First-principles data

According to BEEF-vdW, Sr2HgP2 (Cmc21) has a B_0 of 41 GPa.
According to MACE-MPA-0+D3(BJ) (machine-learned potential), tetragonal Ag3LiCl4 (I-42m) has a B_0 of 32 GPa.
According to SevenNet-l3i5 (machine-learned potential), monoclinic Ga2CoMg (P21/c) has a B_0 of 92 GPa.
At the SevenNet-0 (machine-learned potential) level, orthorhombic Au7PtTi (Imm2) (remark: doubtful: it relaxed to a cell whose proportions differ from the given one's by over 8%) shows a B_0 of 144 GPa.
According to SevenNet-0+D3(BJ) (machine-learned potential), Sr8Si3GeO16 (P1) has a B_0 of 86 GPa.
At the GGA-PBEsol level, CaNi2Ga2 (I4/mmm) shows a B_0 of 97 GPa.
According to r2SCAN meta-GGA, tetragonal W2S5O (I4/mmm) has a B_0 of 117 GPa.
According to GGA-PBEsol, monoclinic MoNbGe4 (C2/m) has a B_0 of 167 GPa.
At the SevenNet-l3i5 (machine-learned potential) level, orthorhombic InNi2Cu (Cmcm) shows a B_0 of 141 GPa.
At the GGA-PBEsol level, trigonal Zn4Mg2SSe5 (P3m1) shows a B_0 of 59 GPa.
According to SevenNet-0 (machine-learned potential), orthorhombic Sr3BaO8 (Pmm2) has a B_0 of 54 GPa.
According to HSE06+D3(BJ), At2BrCl5 (Cm) (remark: doubtful: it relaxed to a cell whose proportions differ from the given one's by over 8%) has a B_0 of 12 GPa.
At the GGA-PBEsol level, YScZnIn (F-43m) shows a B_0 of 72 GPa.
At the SevenNet-l3i5 (machine-learned potential) level, Sr2Ca2SiGe (Imma) shows a B_0 of 32 GPa.
According to GGA-PBEsol, tetragonal CuNiZr4 (P4/mcc) has a B_0 of 123 GPa.
At the HSE06 hybrid DFT level, hexagonal Li3NaB4C4 (P-6m2) shows a B_0 of 156 GPa.
According to MACE-MPA-0 (machine-learned potential), orthorhombic Fe2NbZrP2 (Pmn21) has a B_0 of 244 GPa.
At the PET-OMAD-S (machine-learned potential) level, triclinic GaAlZn2Ag2Se6 (P1) shows a B_0 of 59 GPa.
At the SevenNet-0 (machine-learned potential) level, cubic MoWNb2 (F-43m) shows a B_0 of 246 GPa.
According to GGA-PBEsol, tetragonal NiPt2CoFe6 (P4mm) has a B_0 of 213 GPa.
At the MACE-MPA-0 (machine-learned potential) level, MgPb6S7 (C2/m) shows a B_0 of 43 GPa.
At the PET-OMAD-S (machine-learned potential) level, orthorhombic CuTi5HfTe2 (Amm2) shows a B_0 of 120 GPa.
At the PET-OMAD-S (machine-learned potential) level, CaIrGaAl (C2/m) shows a B_0 of 58 GPa.
At the MACE-MPA-0 (machine-learned potential) level, monoclinic AuPd3Fe (C2/c) shows a B_0 of 159 GPa.